First-principles data

formula, space group, functional, result
Na2AgCrBr6, R3, r2SCAN+U+rVV10 shifted to the HSE06 gap, theoretical offset of the absorption onset above the band gap 0.23 eV; direct absorption edge (α = 10 μm⁻¹) 2.64 eV; direct-transition absorption coefficient α(589 nm) 0.00 per μm; η_max of an ideal 0.5 μm thick solar cell (direct transitions only) 10.8 %
rhombohedral La₃Rh₂Pt₇ intermetallic, "R3̄m, rhombohedral", r²SCAN, product of resistivity and electron mean free path along the least favourable axis 34.1 ×10⁻¹⁶ Ω m²
hexagonal Hf₆PtAl₂ intermetallic, "P6̄2m, hexagonal", r²SCAN, average atomic basin volume of hafnium from Bader analysis 18.2 Å^3; average atomic basin volume of platinum from Bader analysis 26.4 Å^3; average atomic basin volume of aluminum from Bader analysis 22.8 Å^3
hexagonal LaRh₃In₂ intermetallic, "P6/mmm, hexagonal", r²SCAN, imaginary part of the dielectric constant due to interband transitions at 3 eV 9.6; imaginary part of the dielectric constant due to interband transitions at 5 eV 10
monoclinic rubidium potassium cadmium oxide RbKCd₃O₄, "Cm, monoclinic", r²SCAN, E_hull 34 meV per atom; cohesive energy of the solid 3.03 eV per atom; density 5.20 g cm⁻³
monoclinic Ca₂CdTeO₆, "P2₁/c, monoclinic", r²SCAN, oxygen 2p occupation number per atom 5.2; centroid of the occupied O 2p PDOS (E_VBM = 0) -1.92 eV
orthorhombic ZrVCr intermetallic, "Imma, orthorhombic", r²SCAN, magnitude of e²qQ/h at the V site 1.72 MHz; max. NQR freq. (V) 0.350 MHz; EFG V_zz (Cr) 0.67 ×10²¹ V/m²; EFG asymmetry parameter η at the Cr site 0.91; magnitude of e²qQ/h at the Cr site 2.42 MHz; max. NQR freq. (Cr) 1.37 MHz
ScHf2Te4, C2/m, r2SCAN+rVV10, imaginary part of the dielectric constant due to interband transitions at 0.5 eV 26; imaginary part of the dielectric constant due to interband transitions at 0.75 eV 13; imaginary part of the dielectric constant due to interband transitions at 1 eV 13; imaginary part of the dielectric constant due to interband transitions at 1.25 eV 11; imaginary part of the dielectric constant due to interband transitions at 1.5 eV 9.2; imaginary part of the dielectric constant due to interband transitions at 2 eV 5.6
Ra2Cu2VF12, P-1, r2SCAN+U, ΔH_f -3.07 eV per atom
tetragonal Ce₄SbTe₃, "I4/mmm, tetragonal", r2SCAN+rVV10, magnetic moment 0.60 μB/atom
orthorhombic YPd₇Cu₅ intermetallic, "Imm2, orthorhombic", r²SCAN, ΔH_f -0.34 eV per atom
monoclinic Cu₂As₂Se₅, "C2/m, monoclinic", r2SCAN+rVV10, bulk elastic modulus 32 GPa
monoclinic PHF₄, "P2₁/c, monoclinic", r2SCAN+rVV10 shifted to the HSE06 gap, direct absorption edge (α = 1 μm⁻¹) 9.63 eV; theoretical offset of the absorption onset above the band gap 0.07 eV; direct absorption edge (α = 10 μm⁻¹) 9.90 eV; direct-transition absorption coefficient α(589 nm) 0.00 per μm; η_max of an ideal 0.5 μm thick solar cell (direct transitions only) 0.0 %
tetragonal Sr₂Pt₄Ge₃P, "P4̄m2, tetragonal", r²SCAN, imaginary part of the dielectric constant due to interband transitions at 0.5 eV 61; imaginary part of the dielectric constant due to interband transitions at 0.75 eV 38; imaginary part of the dielectric constant due to interband transitions at 1 eV 27; imaginary part of the dielectric constant due to interband transitions at 1.25 eV 24; imaginary part of the dielectric constant due to interband transitions at 1.5 eV 23; imaginary part of the dielectric constant due to interband transitions at 2 eV 13
EuNiAmSbO6, F-43m, HSE06, largest sphere-integrated Eu moment magnitude 6.76 μ_B; largest sphere-integrated Am moment magnitude 5.94 μ_B; largest sphere-integrated Ni moment magnitude 1.71 μ_B
Sr2CuP2, C2/m, r²SCAN, "interband threshold energy E_ib 1.03 eV; solar absorptivity of the opaque material 65 %; visible light transmission (VLT) through a 10 nm film 37 %; width of the hyperbolic region 0.00 eV; mean ε2 over 800–2500 nm (interband only, no Drude term) 1.7"